| Compound | Space group | Method | Remark | Static εr (at 0 K) |
|---|---|---|---|---|
| KTaO3 | Pm-3m | DFT (PBEsol) | the same calculation in r2SCAN+rVV10 missed its lab check; the soft mode is very sensitive to the pseudopotentials | 331 |
| orthorhombic Ca3Sn2O7 | No. 36 | DFT-LDA | not checked against measurements | 14 |
| Sr2ZrO4 | P42/ncm | DFT-LDA | - | 22 |
| rhombohedral KNbO3 | No. 160 | DFT (PBEsol) | the same calculation in r2SCAN+rVV10 missed its lab check; the cell is polar, so this may be a frozen ferroelectric's response; one mode may be slightly unstable | 45 |
| orthorhombic NdScO3 | No. 62 | DFT (PBEsol) | - | 25 |
| tetragonal Ba4Sn3O10 | No. 139 | r2SCAN+rVV10 with PBEsol's Born charges and ε∞ | - | 17 |
| rock-salt BaO | Fm-3m | DFT (PBEsol) | this method missed its lab check; the soft mode is very sensitive to the pseudopotentials | 109 |
| monoclinic Sr4Zr3O10 | No. 14 | r2SCAN+rVV10 with PBEsol's Born charges and ε∞ | the Ruddlesden-Popper cell can't hold tilts that may lower it | 29 |